| formula | theory | Ru-P distance (new bond, first product) [Å] | Mayer's bond order for the new ruthenium-phosphorus bond in the first-listed product | Hirshfeld charge of Ru in the first product [e] | length of the newly formed H–C bond in the second product [Å] | MBO of the newly formed H–C bond in product 2 |
|---|---|---|---|---|---|---|
| the gas-phase protolysis Ru(C2H5)Cp(CO)2 + PH3 → Ru(PH2)Cp(CO)2 + C2H6 | ωB97X-D3(BJ) | 2.39 | 0.95 | 0.28 | 1.10 | 0.98 |